We ran a dielectric-dependent hybrid + spin-orbit coupling on the interface of PbZrₓTi₁₋ₓO₃ (x = 0.5) with CaHfₓSn₁₋ₓO₃ (x = 0.5) on YLuO₃(001) (remark: this method failed a lab check: barrier for electrons) and found that its electron barrier from the first layer into the second is 1.79 eV.
We ran HSE06 + spin-orbit coupling on the interface of InₓGa₁₋ₓAs (x = 0.5625) with AlAs₁₋ₓSbₓ (x = 0.5625) on In₀.₆₂₅Al₀.₃₇₅As(001) and found that its electron barrier from the first layer into the second is 0.953 eV, its hole barrier from the first layer into the second is 0.0221 eV, its calculated first layer's gap is 0.540 eV and its calculated second layer's gap is 1.52 eV.
When In0.625Al0.1875Ga0.1875As/In0.5Al0.5As0.75P0.25 on InP(001) is calculated with HSE06 + spin-orbit coupling, the electron barrier from the first layer into the second is 0.490 eV, the hole barrier from the first layer into the second is 0.242 eV, the calculated first layer's gap is 0.856 eV and the calculated second layer's gap is 1.59 eV.
When the interface of β-(AlₓGa₁₋ₓ)₂O₃ (x = 0.25) with β-Al₁.₅In₀.₂₅Ga₀.₂₅O₃ on β-Ga₂O₃(010) is calculated with a dielectric-dependent hybrid + spin-orbit coupling, the electron barrier from the first layer into the second is 0.456 eV, the calculated first layer's gap is 5.44 eV and the calculated second layer's gap is 6.18 eV.
When the interface of InAs₁₋ₓPₓ (x = 0.5625) with InₓGa₁₋ₓP (x = 0.625) on InP(001) is calculated with HSE06 + spin-orbit coupling, the electron barrier from the first layer into the second is 0.306 eV, the hole barrier from the first layer into the second is 0.131 eV, the calculated first layer's gap is 0.896 eV and the calculated second layer's gap is 1.33 eV.
We ran HSE06 + spin-orbit coupling on Al0.0625Ga0.9375As0.5Sb0.5/In0.25Al0.75As on InP(001) and found that its electron barrier from the first layer into the second is 0.229 eV, its hole barrier from the first layer into the second is 0.700 eV, its calculated first layer's gap is 0.824 eV and its calculated second layer's gap is 1.75 eV.
When In0.3125Ga0.6875As0.375Sb0.625/AlSb on InAs(001) is calculated with HSE06 + spin-orbit coupling, the electron barrier from the first layer into the second is 0.822 eV, the hole barrier from the first layer into the second is 0.289 eV, the calculated first layer's gap is 0.308 eV and the calculated second layer's gap is 1.42 eV.
When the interface of InₓGa₁₋ₓSb (x = 0.625) with AlAs₁₋ₓSbₓ (x = 0.875) on In₀.₂₅Al₀.₇₅Sb(001) is calculated with HSE06 + spin-orbit coupling, the electron barrier from the first layer into the second is 0.595 eV, the hole barrier from the first layer into the second is 0.474 eV, the calculated first layer's gap is 0.177 eV and the calculated second layer's gap is 1.25 eV.
When the interface of Si₁₋ₓGeₓ (x = 0.75) with Si₁₋ₓGeₓ (x = 0.0625) on Si(001) is calculated with HSE06 + spin-orbit coupling, the electron barrier from the first layer into the second is -0.255 eV, the hole barrier from the first layer into the second is 0.720 eV, the calculated first layer's gap is 0.608 eV and the calculated second layer's gap is 1.07 eV.
When the interface of Si₁₋ₓGeₓ (x = 0.875) with Si₁₋ₓGeₓ (x = 0.1875) on Si₀.₃₇₅Ge₀.₆₂₅(001) is calculated with HSE06 + spin-orbit coupling, the electron barrier from the first layer into the second is -0.572 eV, the hole barrier from the first layer into the second is 0.504 eV, the calculated first layer's gap is 0.834 eV and the calculated second layer's gap is 0.766 eV.
When In0.625Ga0.375As/AlAs0.125Sb0.875 on GaSb(110) is calculated with HSE06 + spin-orbit coupling, the electron barrier from the first layer into the second is 1.49 eV, the hole barrier from the first layer into the second is -0.0333 eV, the calculated first layer's gap is 0.0594 eV and the calculated second layer's gap is 1.52 eV.
We ran HSE06 + spin-orbit coupling on the interface of Si₁₋ₓGeₓ (x = 0.875) with Si₁₋ₓGeₓ (x = 0.0625) on Si(001) and found that its electron barrier from the first layer into the second is -0.314 eV, its hole barrier from the first layer into the second is 0.853 eV, its calculated first layer's gap is 0.534 eV and its calculated second layer's gap is 1.07 eV.
We ran HSE06 + spin-orbit coupling on In0.75Ga0.25As/Al0.625Ga0.375As0.5Sb0.5 on In0.25Al0.75As(001) and found that its electron barrier from the first layer into the second is 0.997 eV, its hole barrier from the first layer into the second is -0.0798 eV, its calculated first layer's gap is 0.468 eV and its calculated second layer's gap is 1.39 eV.
We ran HSE06 + spin-orbit coupling on the interface of InₓGa₁₋ₓSb (x = 0.3125) with AlSb on In₀.₁₂₅Al₀.₈₇₅Sb(001) and found that its electron barrier from the first layer into the second is 0.690 eV, its hole barrier from the first layer into the second is 0.474 eV, its calculated first layer's gap is 0.299 eV and its calculated second layer's gap is 1.46 eV.
We ran HSE06 + spin-orbit coupling on the interface of GaAs₁₋ₓSbₓ (x = 0.125) with AlP on GaAs(001) and found that its electron barrier from the first layer into the second is -0.301 eV, its hole barrier from the first layer into the second is 1.13 eV, its calculated first layer's gap is 1.06 eV and its calculated second layer's gap is 1.89 eV.
When the interface of KₓNa₁₋ₓSbO₃ (x = 0.5) with AgTaO₃ on KTaO₃(001) is calculated with a dielectric-dependent hybrid + spin-orbit coupling (remark: this method failed a lab check: barrier for electrons), the electron barrier from the first layer into the second is 2.18 eV.